[r2SCAN] CaIr3Si7 (space group R-3c): volume-normalized absorption cross section of a small nanosphere in water (400–700 nm) = 6.9 μm²/μm³, volume-normalized absorption cross section of a small nanosphere in water (700–1350 nm) = 4.1 μm²/μm³
[r2SCAN] Ca3Ni4Ge4 (space group I-43m): volume-normalized absorption cross section of a small nanosphere in water (400–700 nm) = 19 μm²/μm³, volume-normalized absorption cross section of a small nanosphere in water (700–1350 nm) = 5.3 μm²/μm³
[r2SCAN+rVV10] Bi₃Zr (space group Cmcm, #63): volume-normalized absorption cross section of a small nanosphere in water (400–700 nm) = 11 μm²/μm³, volume-normalized absorption cross section of a small nanosphere in water (700–1350 nm) = 3.9 μm²/μm³
[r2SCAN] PdIr₂YB (space group P4/mmm, #123): volume-normalized absorption cross section of a small nanosphere in water (400–700 nm) = 11 μm²/μm³, volume-normalized absorption cross section of a small nanosphere in water (700–1350 nm) = 4.2 μm²/μm³
[r2SCAN] Sc6Ni5Cu (space group Cmmm): volume-normalized absorption cross section of a small nanosphere in water (400–700 nm) = 22 μm²/μm³, volume-normalized absorption cross section of a small nanosphere in water (700–1350 nm) = 9.4 μm²/μm³
[r2SCAN] Ga₅Ag₂Mg₅ (space group C2/m, #12): volume-normalized absorption cross section of a small nanosphere in water (400–700 nm) = 9.4 μm²/μm³, volume-normalized absorption cross section of a small nanosphere in water (700–1350 nm) = 3.2 μm²/μm³
[r2SCAN] NiFe₂ (space group P3̄m1, #164): volume-normalized absorption cross section of a small nanosphere in water (400–700 nm) = 15 μm²/μm³, volume-normalized absorption cross section of a small nanosphere in water (700–1350 nm) = 5.0 μm²/μm³
[r2SCAN] IrVTa₂ (space group Fm3̄m, #225): volume-normalized absorption cross section of a small nanosphere in water (400–700 nm) = 10 μm²/μm³, volume-normalized absorption cross section of a small nanosphere in water (700–1350 nm) = 2.4 μm²/μm³
[r2SCAN] Pd₃Ca₂As₂ (space group C2/m, #12): volume-normalized absorption cross section of a small nanosphere in water (400–700 nm) = 19 μm²/μm³, volume-normalized absorption cross section of a small nanosphere in water (700–1350 nm) = 6.8 μm²/μm³
[r2SCAN] Ga₃Zn₄PtLa₂ (space group P4̄m2, #115): volume-normalized absorption cross section of a small nanosphere in water (400–700 nm) = 18 μm²/μm³, volume-normalized absorption cross section of a small nanosphere in water (700–1350 nm) = 5.1 μm²/μm³
[r2SCAN] Ga₁₆Ru₇Hf₆ (space group Fm3̄m, #225): volume-normalized absorption cross section of a small nanosphere in water (400–700 nm) = 20 μm²/μm³, volume-normalized absorption cross section of a small nanosphere in water (700–1350 nm) = 5.2 μm²/μm³
[r2SCAN] Ni₂GdP₂ (space group I4/mmm, #139): volume-normalized absorption cross section of a small nanosphere in water (400–700 nm) = 17 μm²/μm³, volume-normalized absorption cross section of a small nanosphere in water (700–1350 nm) = 6.1 μm²/μm³
[r2SCAN] Rh2Pt3 (space group I4/mmm): volume-normalized absorption cross section of a small nanosphere in water (400–700 nm) = 8.8 μm²/μm³, volume-normalized absorption cross section of a small nanosphere in water (700–1350 nm) = 1.6 μm²/μm³
[r2SCAN] CuZr₂GeSi₃ (space group Cmcm, #63): volume-normalized absorption cross section of a small nanosphere in water (400–700 nm) = 11 μm²/μm³, volume-normalized absorption cross section of a small nanosphere in water (700–1350 nm) = 4.2 μm²/μm³
[r2SCAN] ScZn₃Cs₂F₁₂ (space group R3̄m, #166): volume-normalized absorption cross section of a small nanosphere in water (400–700 nm) = 3.2 μm²/μm³, volume-normalized absorption cross section of a small nanosphere in water (700–1350 nm) = 6.5 μm²/μm³
[r2SCAN] OsTc₄Ta₅ (space group P4/mmm, #123): volume-normalized absorption cross section of a small nanosphere in water (400–700 nm) = 6.7 μm²/μm³, volume-normalized absorption cross section of a small nanosphere in water (700–1350 nm) = 3.1 μm²/μm³
[r2SCAN+rVV10] Sn₂AgSb₂ (space group C2/m, #12): volume-normalized absorption cross section of a small nanosphere in water (400–700 nm) = 8.7 μm²/μm³, volume-normalized absorption cross section of a small nanosphere in water (700–1350 nm) = 3.3 μm²/μm³
[r2SCAN] Pd₅Ba₂Si₄ (space group Fmmm, #69): volume-normalized absorption cross section of a small nanosphere in water (400–700 nm) = 29 μm²/μm³, volume-normalized absorption cross section of a small nanosphere in water (700–1350 nm) = 8.3 μm²/μm³
[r2SCAN] Au₂Ni₇ (space group P3̄1m, #162): volume-normalized absorption cross section of a small nanosphere in water (400–700 nm) = 18 μm²/μm³, volume-normalized absorption cross section of a small nanosphere in water (700–1350 nm) = 3.5 μm²/μm³
[r2SCAN] Ga₂Zn₉Sc₃ (space group Immm, #71): volume-normalized absorption cross section of a small nanosphere in water (400–700 nm) = 14 μm²/μm³, volume-normalized absorption cross section of a small nanosphere in water (700–1350 nm) = 5.2 μm²/μm³
[r2SCAN] Sc4As2TeSe (space group P2/m): volume-normalized absorption cross section of a small nanosphere in water (400–700 nm) = 12 μm²/μm³, volume-normalized absorption cross section of a small nanosphere in water (700–1350 nm) = 13 μm²/μm³
[r2SCAN] SnAgGeS₄ (space group Imma, #74): volume-normalized absorption cross section of a small nanosphere in water (400–700 nm) = 5.2 μm²/μm³, volume-normalized absorption cross section of a small nanosphere in water (700–1350 nm) = 2.5 μm²/μm³
[r2SCAN] RhRuSrSb₂ (space group I4̄m2, #119): volume-normalized absorption cross section of a small nanosphere in water (400–700 nm) = 20 μm²/μm³, volume-normalized absorption cross section of a small nanosphere in water (700–1350 nm) = 6.2 μm²/μm³